Ti2CN in I41/amd, La migration by the vacancy mechanism, an ordered alloy, on Ti's site, paired with a vacancy of Ti | PBEsol on r2SCAN geometries (remark: the same calculation in r2SCAN missed its lab check) | diffusion activation energy at constant vacancy concentration: 3.89 eV
vacancy-compensated In-doped Pca2₁ ZrO2, In on 6.25% of cation sites and vacancies on 1.56% of O sites, (111) film, εxx = εyy = 0%, single SQS cell (Zr30In2O63), lowest unconstrained switching pathway found, 32 f.u. switched | HSE06 on r2SCAN+rVV10 geometries (remark: not checked against measurements) | barrier height for polarization switching: 28.8 meV per formula unit
isolated Bi adatom on Au(111) | r2SCAN+rVV10 (remark: this method missed its lab check on barriers) | minimum activation energy for surface diffusion by hopping: 0.180 eV
hydroxylated anatase TiO2(001), with 4.7 terminal OH per nm², C atom (in C3H8O2Ti; bonded to H, O and 2 C) of the adsorbed product of the step (O)2Ti(OiPr)2* + H2O → (O)2Ti(OH)(OiPr)* + iPrOH (earlier: Ti(OiPr)4 binds at O-H and loses OiPr as iPrOH, then the grafted group loses OiPr as iPrOH to another O-H), coverage 0.78 per nm² | r2SCAN ΔSCF on r2SCAN+rVV10 geometries (remark: its lab check passed, but had no case like this; the real surface's full reconstruction is left out; the product may have lower forms) | C 1s binding energy (referenced to the vacuum level of the adsorbate-free surface, calibrated to one measured line): 291.59 eV